Q: What does r²SCAN give for cubic Zr3HfO [Pm-3m, no. 221]?
A: The density is 8.34 g/cm³, the energy above competing phases is 38 meV/atom, the cohesive energy is 6.44 eV/atom and the states at Fermi level is 0.68 per eV per atom.

Q: What does r2SCAN+U give for O3-type CrKO2?
A: The density is 4.25 g/cm³ and the energy above competing phases is -66 meV/atom.

Q: What does r2SCAN+rVV10 give for Ag2ZnGeTe4 [I-4]?
A: The density is 5.99 g/cm³, the energy above competing phases is -1 meV/atom and the cohesive energy is 2.94 eV/atom.

Q: What does r²SCAN give for Ti3NbIr2 [Cmmm]?
A: The density is 11.19 g/cm³, the energy above competing phases is 0 meV/atom, the cohesive energy is 6.53 eV/atom and the states at Fermi level is 0.46 per eV per atom.

Q: What does r2SCAN+rVV10 give for rhombohedral As3Se2 [R-3m, no. 166]?
A: The density is 5.66 g/cm³, the energy above competing phases is 70 meV/atom, the cohesive energy is 2.94 eV/atom and the states at Fermi level is 0.41 per eV per atom.

Q: What does r²SCAN give for tetragonal Sn2AgSc [P4/mmm, no. 123]?
A: The density is 7.50 g/cm³, the energy above competing phases is 55 meV/atom, the cohesive energy is 3.67 eV/atom and the states at Fermi level is 0.44 per eV per atom.

Q: What does r²SCAN give for monoclinic Ru2Bi5O12 [C2/m, no. 12]?
A: The density is 8.72 g/cm³, the energy above competing phases is 19 meV/atom and the cohesive energy is 4.27 eV/atom.

Task: estimate the r2SCAN+rVV10 result for wurtzite HgTe [P63mc].
Answer: density 7.84 g/cm³, energy above competing phases 8 meV/atom, cohesive energy 1.78 eV/atom and states at Fermi level 0.00 per eV per atom
When HgTe (F-43m) is measured, the density is 8.079 g/cm³ (single crystal, 290 K) and the cohesive energy is 1.64 eV per atom.

Task: estimate the r2SCAN+U result for triclinic CrCuO4 [P-1, no. 2].
Answer: density 3.98 g/cm³ and energy above competing phases -35 meV/atom

Task: estimate the r²SCAN result for cubic InTiAg2 [Fm-3m, no. 225].
Answer: density 8.68 g/cm³, energy above competing phases 109 meV/atom, cohesive energy 3.23 eV/atom and states at Fermi level 0.39 per eV per atom

Q: What does r²SCAN give for tetragonal In8IrLi2 [P4/mmm, no. 123]?
A: The density is 7.54 g/cm³, the energy above competing phases is 15 meV/atom, the cohesive energy is 2.91 eV/atom and the states at Fermi level is 0.33 per eV per atom.

Task: estimate the r²SCAN result for cubic Ir4PrSr [F-43m, no. 216].
Answer: density 14.61 g/cm³, energy above competing phases 18 meV/atom and states at Fermi level 1.11 per eV per atom

Task: estimate the r²SCAN result for Sr3Hg2 [P4/mbm].
Answer: density 6.06 g/cm³, energy above competing phases 5 meV/atom, cohesive energy 1.74 eV/atom and states at Fermi level 0.80 per eV per atom

Q: What does r2SCAN+rVV10 give for orthorhombic LaAsTe [Pnma, no. 62]?
A: The density is 6.62 g/cm³, the energy above competing phases is -57 meV/atom and the cohesive energy is 4.77 eV/atom.

Task: estimate the r²SCAN result for orthorhombic TiGeSi [Cmcm, no. 63].
Answer: density 5.43 g/cm³, energy above competing phases 56 meV/atom, cohesive energy 4.89 eV/atom and states at Fermi level 0.23 per eV per atom

Task: estimate the r²SCAN result for tetragonal AgBS2 [I-42d, no. 122].
Answer: density 4.70 g/cm³, energy above competing phases 44 meV/atom and cohesive energy 4.07 eV/atom